Task: estimate the rev-vdW-DF2 result for WOCl4 adsorbed on bare NiAl(110) (coverage 1.08 per nm², intact) (remark: partly dissociated, with a bond stretched by over 18%).
Answer: shortest bond from adsorbate W to surface Ni 2.48 Å